Computed values

When orthorhombic ZnLa₂Ge₆ (Cmce, orthorhombic) is calculated with DFT (r2SCAN), the Ge–Ge nearest-neighbor distance is 2.47 Å, the dNN(Zn–Ge) is 2.56 Å and the dNN(La–Ge) is 3.17 Å.
When tetragonal Pt₃PdSc₂Si₄ (P4̄m2, tetragonal) is calculated with DFT (r2SCAN), the dNN(Pt–Si) is 2.33 Å, the dNN(Pd–Si) is 2.44 Å and the dNN(Sc–Si) is 3.03 Å.
When Rb3LaPu2Te6 (C2/m) is calculated with r²SCAN+rVV10, the dNN(Pu–Te) is 3.17 Å, the dNN(La–Te) is 3.23 Å and the dNN(Rb–Te) is 3.61 Å.
When monoclinic PuK₂Rb₂O₆ (C2/m, monoclinic) is calculated with DFT (r2SCAN), the dNN(Pu–O) is 1.97 Å, the dNN(K–O) is 2.65 Å and the dNN(Rb–O) is 2.81 Å.
We ran DFT (r2SCAN) on monoclinic VRbOF₄ (P2₁/c, monoclinic) and found that its dNN(V–O) is 1.57 Å, its dNN(V–F) is 1.80 Å and its dNN(Rb–F) is 2.82 Å.
When tetragonal IrMg₃Sr (P4/nmm, tetragonal) is calculated with DFT (r2SCAN), the dNN(Mg–Ir) is 2.53 Å and the dNN(Sr–Mg) is 3.57 Å.
We ran DFT (r2SCAN) on orthorhombic IrRh₅Cr₂ (Pbam, orthorhombic) and found that its dNN(Cr–Rh) is 2.67 Å, its dNN(Rh–Ir) is 2.67 Å and its Rh–Rh nearest-neighbor distance is 2.68 Å.
When AlVO4-type aluminum phosphate (P1̄, triclinic) is calculated with DFT (r2SCAN), the dNN(P–O) is 1.49 Å and the dNN(Al–O) is 1.76 Å.
When monoclinic Mn₂Ca₂Ge₂N (C2/m, monoclinic) is calculated with DFT (r2SCAN), the dNN(Mn–N) is 1.89 Å, the dNN(Mn–Ge) is 2.50 Å and the dNN(Ca–N) is 2.58 Å.
When cubic dicalcium nitride (Ca₂N) (Fd3̄m, cubic) is calculated with DFT (r2SCAN), the dNN(Ca–N) is 2.44 Å.
When tetragonal Al₄Ga₄Zn (I4/mmm, tetragonal) is calculated with DFT (r2SCAN), the dNN(Zn–Ga) is 2.80 Å and the dNN(Ga–Al) is 2.81 Å.
When orthorhombic Cu₃BaF₉ (Amm2, orthorhombic) is calculated with DFT (r2SCAN), the dNN(Cu–F) is 1.88 Å and the dNN(Ba–F) is 2.69 Å.
When triclinic C₃₀H₂F₂₀O₄Pt (P1̄, triclinic) is calculated with r²SCAN+rVV10, the dNN(H–C) is 1.08 Å, the dNN(C–O) is 1.28 Å, the dNN(C–F) is 1.32 Å, the C–C nearest-neighbor distance is 1.38 Å and the dNN(Pt–O) is 1.98 Å.
We ran DFT (r2SCAN) on Zr8C3As2N3 (P-3m1) and found that its dNN(Zr–C) is 2.28 Å, its dNN(Zr–N) is 2.31 Å and its dNN(Zr–As) is 2.72 Å.
When LaCe2I6 (P-1) is calculated with r²SCAN+rVV10, the dNN(Ce–I) is 3.21 Å and the dNN(La–I) is 3.21 Å.
We ran DFT (r2SCAN) on orthorhombic Al₅Au₅La₂ (Pmmm, orthorhombic) and found that its dNN(Au–Al) is 2.66 Å and its dNN(La–Au) is 3.11 Å.
When tetragonal cesium tetratellurite (Cs₂Te₄O₉) (I4̄2d, tetragonal) is calculated with DFT (r2SCAN), the dNN(Te–O) is 1.84 Å and the dNN(Cs–O) is 3.14 Å.
We ran DFT (r2SCAN) on hexagonal Cu₉Mg₂Eu (P6₃/mmc, hexagonal) and found that its Cu–Cu nearest-neighbor distance is 2.44 Å, its dNN(Mg–Cu) is 2.85 Å and its dNN(Eu–Cu) is 2.90 Å.
When triclinic C₁₀H₄N₂S₂ (P1̄, triclinic) is calculated with r²SCAN+rVV10, the dNN(C–H) is 1.08 Å, the dNN(C–N) is 1.16 Å, the C–C nearest-neighbor distance is 1.38 Å and the dNN(C–S) is 1.72 Å.
We ran DFT (r2SCAN) on monoclinic Sc₃AsSe (P2₁/m, monoclinic) and found that its dNN(Sc–Se) is 2.66 Å and its dNN(Sc–As) is 2.74 Å.
We ran r²SCAN+rVV10 on triclinic C₁₇H₁₃BF₄N₂O₃ (P1̄, triclinic) and found that its dNN(C–H) is 1.08 Å, its dNN(C–O) is 1.21 Å, its dNN(C–N) is 1.32 Å, its C–C nearest-neighbor distance is 1.36 Å and its dNN(B–F) is 1.39 Å.
We ran DFT (r2SCAN) on hexagonal ZrEuSi₃O₉ (P6̄c2, hexagonal) and found that its dNN(Si–O) is 1.61 Å, its dNN(Zr–O) is 2.10 Å and its dNN(Eu–O) is 2.63 Å.
We ran DFT (r2SCAN) on tetragonal RhNi₃Sc₂Si₄ (P4̄m2, tetragonal) and found that its dNN(Ni–Si) is 2.21 Å, its dNN(Rh–Si) is 2.34 Å and its dNN(Sc–Ni) is 2.90 Å.
When orthorhombic TlRb₄I₅ (Immm, orthorhombic) is calculated with r²SCAN+rVV10, the dNN(Tl–I) is 3.53 Å and the dNN(Rb–I) is 3.60 Å.